Computed values

Within rev-vdW-DF2, an ordered monolayer of the thiol C11H25NS (R-SH → RS* + ½ H2, R = 11-aminoundecyl) on adsorbate-free Cu(111) surface (remark: this kind of calculation missed its lab check; without the metal adatoms that real thiolates bind) is found to have a SAM packing density with the lowest energy per adsorbate (3.64 vs 4.55 vs 5.21) of 3.64 molecules/nm².
Within r2SCAN+rVV10, a surface Si atom (bonded to 3 Co and Si, and to O of the adsorbate; 1.3 Å below the adsorbate-free surface's top heavy atom) beside adsorbed atomic O on clean CoSi2(111) surface with Si–Co–Si trilayer termination (coverage 0.91 per nm²) (remark: a bond of the surface opens) is found to have a Si-Co bond length (min) of 2.27 Å, a maximum bond distance r_max(Si–Co) of 2.34 Å, a Si–Si bond length of 2.53 Å and a Si–O bond length to the adsorbate of 1.75 Å.
Within HSE06 (partly with r2SCAN force constants) + T-matrix and Boltzmann transport, Nb on Ga's site in zinc-blende GaAs (space group F-43m) (neutral, 2 unpaired electrons, 1e20 defects/cm³) (remark: the same calculation in r2SCAN missed its lab check; leaves out scattering by the defect's spin or reorientation; from a small supercell, whose images affect the defect strongly) is found to have a mean defect scattering rate of 0.5 THz phonons of 0.029 ns⁻¹, a mean defect scattering rate of 1 THz phonons of 0.58 ns⁻¹, a mean defect scattering rate of 1.5 THz phonons of 4.8 ns⁻¹, a mean defect scattering rate of 2 THz phonons of 58 ns⁻¹, a mean defect scattering rate of 3 THz phonons of 30 ns⁻¹ and a mean defect scattering rate of 4 THz phonons of 2.6 ns⁻¹.
the reaction intermediate for Ge–Si bond cleavage by HF2⁻ in the SiGe cluster model Ge(SiH3)(OH)2-SiH3 in aqueous solution (4 further explicit waters, etchant at 1 mol/L, direct path with no adduct; at this point: with the bond broken and a new group on the center) was studied in ωB97M-V/SMD//B3LYP-D4, where its charge of the central Ge in Knizia's intrinsic atomic orbital scheme equals 1.37 e, its leaving Si atom charge (IAO) equals -0.28 e and its WBI of the newly formed Ge–F bond equals 0.61.
[Ta(C3H7NO2)(OH)5] in water (octahedral, singlet, ligand bound by 1 carboxyl O, protonated at amine N; ligand, in any protonation state: β-alaninate) was studied in ωB97M-V/SMD//B3LYP-D4 with no outer waters, where its WBI of the Ta–O bond to the ligand's carboxyl group equals 0.41, its smallest Ta–O(hydroxide) Wiberg bond index (WBI) equals 0.64 and its maximum tantalum–hydroxide bond order (Wiberg) equals 0.86.
A freestanding (100) thin film (t = 0.42 nm) of titanium(III) nitride (TiN) (space group Fm-3m) (2 atomic layers) was studied in PBEsol on rescaled r2SCAN geometries (remark: not checked against measurements), where its formation energy per atom relative to the parent bulk crystal at 0 K equals 0.434 eV per atom and its excess energy normalized by the nominal surface area at 0 K equals 1.57 J m⁻².
A C atom (bonded to H and 2 C, and to W of the surface) of intact adsorbed Ru(EtCp)2 on bare W(110) (coverage 0.88 per nm²) was studied in r2SCAN+rVV10 (remark: partly dissociated, with a bond stretched by over 18%), where its carbon–hydrogen bond length equals 1.09 Å, its C-C bond length (min) equals 1.40 Å, its maximum bond distance r_max(C–C) equals 1.49 Å, its C–W(surf) bond length equals 2.26 Å and its Δz above the uppermost heavy atom of the adsorbate-free surface equals 2.3 Å.
Within HSE06 ΔSCF on r2SCAN+rVV10 geometries, a Ta atom (bonded to 5 O) of gaseous pentamethoxotantalum (Ta(OMe)5) (isolated molecule) (remark: its lab check passed, but lacked some of these elements; less sure for a transition metal in a compound) is found to have a Ta 4f7/2 BE shift from Ta with 5 bonded Cl neighbors in TaCl5 vapor of -2.38 eV.
Within r2SCAN with a full core hole, an O atom (neighbours Ga at 1.87 Å (which has 4 O), In at 2.06 Å (4 O), Zn at 2.14 Å (4 O); 2.46 Å from the defect) at an O vacancy (charge +2; the missing O was bonded to 2 Ga and 1 Zn; nearest metals Zn at 1.7 Å, Ga at 2.6 Å, Ga at 2.8 Å, Ga at 3.6 Å and Ga at 3.7 Å) in low-density amorphous InGaZnO4 (5.24 g/cm³) (1 eV broadening, energy scale calibrated to ZnO's measured peak) (remark: not checked against measurements; a learned potential made the glass; includes a lasting rearrangement of the glass) is found to have an O K-edge XAS peak cross-section (1st of 3 peaks) of 0.38 Mb, an O K-edge XANES peak height (absolute cross section, 2nd of 3 peaks) of 1.23 Mb and a photoabsorption cross-section σ at the 3rd of 3 O K-edge peaks of 0.43 Mb.
Within PBE0-D3(BJ)//ωB97X-D3(BJ), gas-phase Pd(CO)2 fragmentation yielding Pd(CO) and CO (remark: not checked against measurements) is found to have a bond dissociation energy at 0 K of 1.50 eV.
Within HSE06 hybrid DFT, Cu incorporated on the Si sublattice (CuSi) in disilicon dinitride oxide (Si2N2O) (space group Cmc2_1) (charge -2, spin 1/2, about C1 symmetry, nucleus: Cu with 1 O at 1.85 Å and 3 N at 1.89 to 2.02 Å, part of the defect and with the most spin) (remark: transition-metal guests' couplings missed their lab check; much of the isotropic part may be the PAW potential's error; the orbital term is left out, and may be large) is found to have a Fermi contact contribution to the ⁶³Cu hyperfine coupling of -142 MHz.
Within HSE06 ΔSCF, the mean line of the regular Al atoms inside the amorphous Al2O3 in a stack of Al2O3 layer on the (110) surface of In0.5Ga0.5As (remark: one small model of the interface; the alloy is an ordered stand-in) is found to have an Al 2p line position on the binding-energy scale (In0.5Ga0.5As VBM at zero, calibrated to one measured line) of 75.54 eV.
Within ωB97M-V//PBE0-D3(BJ), the gas-phase reaction In(OEt) → In(OH) + C2H4 (remark: not checked against measurements) is found to have an enthalpy of activation at 298 K (one step) of 255.1 kJ/mol, a ΔG‡ (298 K, 1 bar), one step of 254 kJ/mol, a ΔG‡ (500 K, 1 bar), one step of 253 kJ/mol and a ΔG‡ (700 K, 1 bar), one step of 251 kJ/mol.
an isolated slab with 6 metal-atom layers built from bulk ferroelectric Pca21 Hf0.5Zr0.5O2 in the (100) orientation (polar axis c, Hf and Zr in alternate planes, 1×2 cell, bare, doped with 2 La for Hf and 1 O vacancy per 51 Å² cell, dopants in the second cation layer at the face with the lower vacuum level before doping) was studied in r2SCAN on r2SCAN+rVV10 geometries (remark: not checked against measurements), where its solution energy (hexagonal La2O3 consumed, monoclinic HfO2 formed) equals 0.745 eV per La and its change in the vacuum-level step ΔE_vac due to doping (high-E_vac minus low-E_vac surface, labeled before doping) equals 0.88 eV.
the gas-phase reaction BMe2(NHEt) → BMe2 + NHEt was studied in r2SCAN-D4//PBE0-D3(BJ) (remark: not checked against measurements), where its DH_298 (bond dissociation enthalpy) equals 508.2 kJ/mol.
the gas-phase reaction CH3CHCHCCH → CH3CHCCCH + H was studied in r2SCAN-D4//PBE0-D3(BJ) (remark: not checked against measurements), where its heat of reaction, ΔH, at 298 K equals 386.6 kJ/mol.
Within r2SCAN+rVV10, AlN (wurtzite), B content 8.33% of cation sites ((0001) film at -1% biaxial strain, one quasi-random Al44B4N48 cell, uniform polarization reversal through the layered hexagonal structure) (remark: not checked against measurements) is found to have an energy barrier to polarisation reversal, ΔE_b of 462.1 meV per formula unit and a ΔE(reversed − initial), same dopant site occupancy of 0.0 meV per formula unit.
Within HSE06 hybrid DFT, an O vacancy near the interface of amorphous SiO2 on amorphous InGaZnO4 (1.6 Å into the amorphous SiO2 from interface 1, at a site bonded to 2 Si + 1 Zn) (remark: one site in one model; one charge is only metastable; a nearby site is lower; a lower state of another sort isn't counted; this method missed its lab check) is found to have a thermodynamic transition level ε(+2/+1) relative to the valence band maximum of amorphous InGaZnO4 of 5.02 eV, a (+2/+1) charge transition level below the CBM of amorphous InGaZnO4 of -2.39 eV, a thermodynamic transition level ε(+2/+1) relative to the valence band maximum of amorphous SiO2 of 5.50 eV and a (+2/+1) charge transition level below the CBM of amorphous SiO2 of 1.97 eV.
Within LC-ωPBE-D3(BJ)/SMD//B3LYP-D4, the aqueous cleavage of the Si-O bond of SiF3-OAs(OH)2 (a cluster model of arsenic-doped oxide) by HF2⁻ (3 further explicit waters, etchant at 1 mol/L, an alternative to the lowest path found, associative path) (remark: this method missed its lab check) is found to have an activation free energy at 25 °C (largest rise from the reactants or any earlier minimum) of 37.1 kJ/mol.
An ordered monolayer of the carboxylic acid C13H26O2 (R-COOH → RCOO* + ½ H2, R = dodecyl) on adsorbate-free Co(0001) surface was studied in r2SCAN+rVV10 on rev-vdW-DF2 geometries (remark: not checked against measurements; a small difference, which magnifies errors), where its ΔE_rxn per additional molecule for a coverage change from 3.81 to 4.76 nm⁻² (exothermic if negative) equals -2.1 eV and its ΔE_rxn per additional molecule for a coverage change from 4.76 to 5.44 nm⁻² (exothermic if negative) equals -2.1 eV.
Within B2GP-PLYP-D3(BJ)//ωB97X-D3(BJ), the dissociative attachment process e + RhF(OH) → F⁻ + Rh(OH) in the gas phase (remark: not checked against measurements) is found to have a thermochemical reaction threshold ΔE(0 K) of 0.99 eV.
the reaction Ru(CH2CHCHCH2)(PhEt)(g) + 8/7 chd(g) → Ru(s) + PhEt(g) + 38/21 C6H6(g) + 15/7 H2(g) (PhEt: ethylbenzene, chd: 1,3-cyclohexadiene) was studied in r2SCAN+rVV10//rev-vdW-DF2 (remark: this method missed its lab check, putting depositions too far uphill), where its electronic reaction energy ΔE_r equals -1.33 eV, its Δ_rG at 200 °C, p_i = 1 bar for every gas equals -3.47 eV, its Δ_rG at 300 °C, p_i = 1 bar for every gas equals -3.83 eV and its Δ_rG at 400 °C, p_i = 1 bar for every gas equals -4.20 eV.
a substitutional B atom in the topmost atomic layer of the stepped Rh(211) surface (B relaxes off the site) was studied in rev-vdW-DF2 (remark: this method missed its lab check on pure metals), where its substitution energy E_sub with BH3 gas minus 3/2 H2 as the B reservoir and solid Rh as the Rh reservoir equals -1.65 eV and its energy change on moving the impurity to this site from an equivalent site 4.5 Å below the surface equals -1.80 eV.
the reaction of the SiGe oxide model cluster GeF3-OSiH3 with HF and H3O⁺ in water that breaks the Ge–O bond (3 further explicit waters, etchant at 1 mol/L, its parts already together, associative path) was studied in B3LYP-D4/C-PCM (remark: this method missed its lab check; rough, as its top isn't a saddle), where its Gibbs free energy rise ΔG (25 °C, between the two barrier-defining points of ωB97M-V) equals 33.5 kJ/mol.
Within harmonic transition-state theory on r2SCAN+rVV10//rev-vdW-DF2, the reaction NH* + O* → OH* + N* on Sc/Si-terminated ScSi(010) (axes c < a < b) (remark: the same calculation in rev-vdW-DF2 missed its lab check on barriers; the program warned about an electronic state; a lower minimum lies just before the saddle) is found to have a lg(k_f/s⁻¹) at 200 °C, site-normalised, unit coverages of 11.4, a lg(k_f/s⁻¹) at 300 °C, site-normalised, unit coverages of 11.8 and a lg(k_f/s⁻¹) at 400 °C, site-normalised, unit coverages of 12.1.
an isolated pair of neutral Hg and Bi atoms (lowest electronic state found, spin-unrestricted) was studied in scalar-relativistic r2SCAN, where its number of excess majority-spin electrons at a distance of 1 Å equals 1, its number of excess majority-spin electrons at a distance of 1.1 Å equals 1, its number of excess majority-spin electrons at a distance of 1.2 Å equals 1, its number of excess majority-spin electrons at a distance of 1.3 Å equals 1, its number of excess majority-spin electrons at a distance of 1.4 Å equals 1 and its number of excess majority-spin electrons at a distance of 1.5 Å equals 1.
Ga–As bond cleavage in Ga(OH)2(H2O)-AsH2 (a cluster model of GaAs) by OH⁻ in aqueous solution (no further explicit waters, etchant at 1 mol/L, hydrolysis) was studied in ωB97M-V/SMD//B3LYP-D4 (remark: this method missed its lab check; includes the metal's uptake of water; the metal may hold too few waters; with so few waters the separated reactants lie too high, so the etchant seems too reactive), where its electronic energy change on forming the reactant complex from the isolated reactants equals -129.4 kJ/mol, its electronic energy of the first transition state relative to the separated reactants (Ga-O forms and Ga-As breaks) equals -38.5 kJ/mol, its electronic energy of the intermediate relative to the separated reactants (with the bond broken and no new group other than water on the metal) equals -51.8 kJ/mol, its electronic energy ΔE of the second TS (transfer of H) measured from the separated reactants equals -45.7 kJ/mol and its electronic energy of the post-reactive complex measured from the reactants at infinite separation equals -117.5 kJ/mol.
Within ωB97X-D3(BJ), gaseous Co(allyl)(CO)⁺ (doublet, cation of: (allyl)(carbonyl)cobalt) is found to have a shortest Co–C bond length (central atom to ligand) of 1.897 Å, a longest center-to-ligand Co–C distance of 2.101 Å and a C-Co-allyl angle of 135 degrees.
Within r2SCAN+rVV10, Hf(NEtMe)4 adsorbed on Si(111), with one CH3 on each top Si atom (coverage 0.65 per nm², intact) is found to have a net QTAIM charge of the adsorbate of 0.00 e and an adsorption-induced change in vacuum level, ΔE_vac of -0.01 eV.
Within PBEsol on rescaled r2SCAN geometries, a free-standing 0.41 nm thick (110) film of RuSi (space group Pm-3m) (2 atomic layers, 300 K, current along [001]) (remark: not checked against measurements) is found to have a width-normalized ballistic conductance of 5.25 G₀/nm, a ballistic conductance per unit cross-sectional area of 0.989 ×10¹⁵ S/m², a ballistic conductance per unit area relative to bulk of 2.17 and a bulk-normalized conductivity (CRTA, same τ as bulk) of 0.949.
Within r2SCAN+rVV10, zinc blende GaN with Sc on 29.2% of the cation sites (stress-free, one quasi-random Ga34Sc14N48 cell) is found to have an a lattice parameter of 4.599 Å.
Within r2SCAN+rVV10, Pca2_1 ZrO2 with 12.5 cat.% La filling consecutive cation layers one by one along the a axis and compensating V_O on 3.12% of O sites (stress-free, Zr28La4O62 cell, uniform polarization reversal with oxygen crossing the cation planes, through Pbcm) (remark: this method missed its lab check; a more distorted form of the stress-free polar phase is lower; includes an atom's hop to another site; real films switch at far lower fields) is found to have an ideal coercive field from the steepest point of the switching energy profile, forward of 18.9 MV/cm and a theoretical intrinsic coercivity from the steepest slope of the polarization-reversal path, backward of 13.3 MV/cm.